Simulation summary

Within r2SCAN meta-GGA, HfTi2InN (space group P4/mmm) is found to have a minimum Ti–N interatomic distance of 2.09 Å, a minimum Hf–N interatomic distance of 2.26 Å and a minimum Hf–In interatomic distance of 2.95 Å.

Within r2SCAN meta-GGA, Hf11N12 (space group P-1) is found to have a mean Bader atomic volume of hafnium of 11.0 Å3 and a mean Bader atomic volume of nitrogen of 12.8 Å3.

Within r2SCAN meta-GGA, Pr2Re3Si5 (space group P4/mnc) is found to have a n(Pr 5d) per atom summed over filled states of 2.4, a praseodymium 5d band centre (filled states only, Fermi level at zero) of -2.79 eV, a n(Re 5d) per atom summed over filled states of 6.2, a rhenium 5d band centre (filled states only, Fermi level at zero) of -2.59 eV, a n(Si 3p) per atom summed over filled states of 2.7 and a silicon 3p band centre (filled states only, Fermi level at zero) of -3.79 eV.

Within r2SCAN meta-GGA, YSbF8 (space group P21/m) is found to have an avg. Bader charge (Y) of 2.43 e, an avg. Bader charge (Sb) of 3.42 e and an avg. Bader charge (F) of -0.73 e.